[rev-vdW-DF2//r²SCAN+rVV10] clean TiN(100), reaction Ru(tmm)(CO)3 → Ru(tmm)(CO)2* + CO* (Ru(tmm)(CO)3 = tricarbonyl(trimethylenemethane)ruthenium) at a full inhibitor layer of pyridine (bound by pyridine → C5H4N* + ½ H2; 4.5 per nm²), simulation cell cross-section 1.78 nm² (remark: not checked against measurements; an unconfirmed saddle; its electronic state is in doubt; the top may be a constrained point on the way into the layer): transition-state energy (relative to the separated reactants) = 1.47 eV, activation barrier (from the adsorbed state) = 1.80 eV, shift of the transition-state energy by the inhibitor (inhibited less uninhibited surface, each at its best site) = 1.77 eV
[HSE06-D3(BJ)//r²SCAN+rVV10] amorphous Si₃N₄ with F and NH surface densities of 4.3 and 4.3 nm⁻², respectively, reaction N-H* + HfCp(NMe2)3 → N-Hf(C5H5)(NMe2)2* + HNMe2 (HfCp(NMe2)3 = (cyclopentadienyl)tris(dimethylamido)hafnium), simulation cell cross-section 1.16 nm² (remark: r2SCAN+rVV10 missed its lab check on barriers; crowded by its periodic images; its edge-sharing tetrahedra may be unusually reactive; one patch of a glass that a learned potential made; other bonds change too; the slab has a lower form): transition-state energy (relative to the separated reactants) = -0.58 eV
[r²SCAN+rVV10] amorphous Al₂O₃ with 7.2×10¹⁴ OH/cm², reaction [C2H3O2]* + HfCl4 → Cl* + [C2H3O2]HfCl3* at a full inhibitor layer of acetic acid (bound by AcOH + OH* → C2H3O2* + H2O; 5.4 per nm²), simulation cell cross-section 1.11 nm² (remark: not checked against measurements; one patch of a glass that a learned potential made; the reference layer relaxed to a lower form; the slab has a lower form): transition-state energy (relative to the separated reactants) = 0.20 eV, activation barrier (from the adsorbed state) = 2.08 eV, reaction energy (from the separated reactants to the adsorbed products) = 0.19 eV
[optB88-vdW//r²SCAN+rVV10] clean Ru(0001), reaction HfCl4 → HfCl3* + Cl* at a full inhibitor layer of (dimethylamino)trimethylsilane (bound by SiMe3(NMe2) → SiC5H14N* + ½ H2; 1.9 per nm²), less one molecule per cell,, simulation cell cross-section 1.57 nm² (remark: not checked against measurements): transition-state energy (relative to the separated reactants) = -2.15 eV, activation barrier (from the adsorbed state) = 0.57 eV, shift of the transition-state energy by the inhibitor (inhibited less uninhibited surface, each at its best site) = 0.10 eV, reaction energy (from the separated reactants to the adsorbed products) = -2.42 eV
[optB88-vdW//r²SCAN+rVV10] clean Cu(111), reaction HfCl4 → HfCl3* + Cl* at a full inhibitor layer of benzotriazole (bound by benzotriazole → C6H4N3* + ½ H2; 4.7 per nm²), less one molecule per cell,, simulation cell cross-section 1.48 nm² (remark: not checked against measurements; the inhibitors move aside, over an unknown barrier): transition-state energy (relative to the separated reactants) = 0.07 eV, activation barrier (from the adsorbed state) = 1.39 eV, shift of the transition-state energy by the inhibitor (inhibited less uninhibited surface, each at its best site) = 0.78 eV, reaction energy (from the separated reactants to the adsorbed products) = -0.27 eV
[optB88-vdW//r²SCAN+rVV10] amorphous HfO₂ with 6.7×10¹⁴ OH/cm², reaction [C4H10N]* + HfCl4 → Cl* + [C4H10N]HfCl3 at a full inhibitor layer of butylamine (bound by BuNH2 + OH* → C4H10N* + H2O; 4.2 per nm²), less one molecule per cell,, simulation cell cross-section 1.19 nm² (remark: not checked against measurements; from a constrained structure, not a true saddle; one patch of a glass that a learned potential made; the constraint may raise the top; the products lie above the transition state): transition-state energy (relative to the separated reactants) = -1.05 eV
[optB88-vdW//r²SCAN+rVV10] amorphous SiO₂ with 4.1×10¹⁴ OH/cm², reaction [CHO2]* + MoCl5 → Cl* + [CHO2]MoCl4 at a full inhibitor layer of HCOOH (bound by HCOOH + OH* → CHO2* + H2O; 4.1 per nm²), less one molecule per cell,, simulation cell cross-section 1.45 nm² (remark: not checked against measurements; a higher saddle may lie on the way; an unconfirmed saddle; one patch of a glass that a learned potential made; the slab has a lower form): transition-state energy (relative to the separated reactants) = 0.02 eV, activation barrier (from the adsorbed state) = 1.07 eV
[rev-vdW-DF2//r²SCAN+rVV10] clean Co(0001), reaction Ru(EtCp)2 → C14H17Ru* + H* (by C-H scission; Ru(EtCp)2 = bis(ethylcyclopentadienyl)ruthenium) at a full inhibitor layer of butanethiol (bound by BuSH → C4H9S* + ½ H2; 6.1 per nm²), less one molecule per cell,, simulation cell cross-section 1.47 nm² (remark: not checked against measurements; an unconfirmed saddle): transition-state energy (relative to the separated reactants) = 1.15 eV, activation barrier (from the adsorbed state) = 1.64 eV, shift of the transition-state energy by the inhibitor (inhibited less uninhibited surface, each at its best site) = 1.53 eV
[optB88-vdW//r²SCAN+rVV10] Cu₂O(100) with 5.6 bridging OH/nm² (model of native copper oxide), reaction Ru(tmm)(CO)3 → Ru(tmm)(CO)2* + CO (Ru(tmm)(CO)3 = tricarbonyl(trimethylenemethane)ruthenium) at a full inhibitor layer of acetylacetone (enol) (bound by Hacac + OH* → C5H7O2* + H2O; 2.8 per nm²), simulation cell cross-section 1.43 nm² (remark: not checked against measurements; a higher saddle may lie on the way; from a constrained structure, not a true saddle; the constraint may raise the top): transition-state energy (relative to the separated reactants) = 2.63 eV, activation barrier (from the adsorbed state) = 3.19 eV, shift of the transition-state energy by the inhibitor (inhibited less uninhibited surface, each at its best site) = 1.97 eV
[r²SCAN+rVV10] a-SiCN:H (39 at.% H, Si₃₆N₂₂C₂₈H₅₄), reaction Si-H + HBr → Si-Br + H2 of one molecule with one Si-H bond, for a single site chosen for its low-energy transition state, bond length 1.5 Å, the Si under attack bound to 1 H, 1 N and 2 C and the departing H to 1 Si (remark: barely checked against measurements; the glass is a bond-switching model; probably about 0.2 eV too low, to judge by coupled cluster on molecules; the highest of 2 saddles): transition-state energy (relative to the free gas and the empty glass) = 0.32 eV, activation barrier (from the molecule's lowest state beside the bond) = 0.69 eV
[rev-vdW-DF2//r²SCAN+rVV10] amorphous WO₃ with 4.1 OH/nm² (model of the native oxide on W), reaction O-H* + Ru(EtCp)2 → O-Ru(EtCp)* + EtCpH (Ru(EtCp)2 = bis(ethylcyclopentadienyl)ruthenium) at a full inhibitor layer of acetic acid (bound by AcOH + OH* → C2H3O2* + H2O; 3.4 per nm²), less one molecule per cell,, simulation cell cross-section 1.46 nm² (remark: not checked against measurements; from a constrained structure, not a true saddle; one patch of a glass that a learned potential made): transition-state energy (relative to the separated reactants) = 0.58 eV, shift of the transition-state energy by the inhibitor (inhibited less uninhibited surface, each at its best site) = 0.57 eV
[r²SCAN on r²SCAN+rVV10 geometries] CH₂-bridged OSG (SiCOH) with CH₂ at 25% of the bridging sites (modeled as Si₃₂C₁₆O₄₈H₃₂), reaction Si-C + NH3 → Si-NH2 + H-C of one molecule with one Si-C bond, attack on Si bonded to 2 O and 2 C, cleaving one typical 1.85 Å bond to C that carries 2 H and 2 Si, at 110°, 110° and 111° to that bond (remark: barely checked against measurements; the glass is a bond-switching model; probably about 0.2 eV too low, to judge by coupled cluster on molecules): transition-state energy (relative to the free gas and the empty glass) = 2.35 eV, activation barrier (from the molecule's lowest state beside the bond) = 2.65 eV